* C1 K3 Mg1 O7 P1 (Pmmn): r²SCAN ΔE<sub>hull</sub> 0.0 meV/atom, E<sub>coh</sub> 5.07 eV atom⁻¹, density 2.76 g cm⁻³
* Au3 Mg4 Pd2 (C2/m): r²SCAN formation energy per atom -0.61 eV atom⁻¹
* Cu1 In1 Nb1 Zn1 (Pmmm): r²SCAN per-atom electron population of the occupied In(5s) states 1.2, band center ε_5s − E<sub>F</sub> of occupied In states -6.18 eV, per-atom electron population of the occupied In(5p) states 2.5, band center ε_5p − E<sub>F</sub> of occupied In states -3.32 eV
* Ba2 Mg1 Rh4 Sn3 (P-4m2): r²SCAN Im ε<sub>inter</sub> at ħω = 3 eV 8.2, Im ε<sub>inter</sub> at ħω = 5 eV 3.9
* Bi1 Ga1 Sn2 (R3m): r²SCAN+rVV10 worst-axis ρ<sub>0λ</sub> 14.3 ×10⁻¹⁶ Ω m²
* Co3 H1 Ti1 (Pm-3m): r²SCAN average Bader charge of Ti 1.42 e, average Bader charge of Co -0.39 e, average Bader charge of H -0.26 e
* Ti4WC5 (R-3m): r²SCAN 400–700 nm absorption cross section per volume of a sphere in water in the small-particle limit 10 μm²/μm³, 700–1350 nm absorption cross section per volume of a sphere in water in the small-particle limit 7.5 μm²/μm³
* Ni6 Sn1 V1 (P4/mmm): r²SCAN lightness (L*) 86, a* (CIELAB colour) -2, CIE b* 4, chroma C* 4
* C2 Ga1 Mn4 Si1 (P-6m2): r²SCAN average Bader charge of Mn 0.82 e, average Bader charge of Ga -0.27 e, average Bader charge of Si -0.36 e, average Bader charge of C -1.32 e
* In2Te3 (P21/c): r²SCAN+rVV10 calculated min. direct gap 1.14 eV, calculated E<sub>g</sub> (with SOC) 1.00 eV [measured: In2Te3 (F-43m): smallest direct gap 1.14 eV (298 K), band gap 1.0 eV (298 K)]
* La1 Si6 Sr2 (P6/mmm): r²SCAN average Bader charge of Sr 1.32 e, average Bader charge of La 1.40 e, average Bader charge of Si -0.67 e
* Au2 Bi1 Te1 (R-3m): r²SCAN+rVV10 worst-axis ρ<sub>0λ</sub> 9.97 ×10⁻¹⁶ Ω m²